Computed values

GaP(110) [F-43m] on a BiI3(01-12) [R-3] substrate, coincidence cell 3 | r²SCAN+rVV10 | work of separation 0.306 J m-2 | shortest distance across the interface 2.46 Å | interface dipole barrier 0.236 eV
Fm-3m YP(100) on P21/c SrBiO3(010) | r²SCAN+rVV10 (remark: this method failed a lab check: work of separation) | work of separation 1.88 J m-2